First-principles data

At the DFT-PBEsol level, PdNiGeSi in Pm, no. 6 shows a mean distance from Ni to its 10 nearest neighbours of 2.598 Å.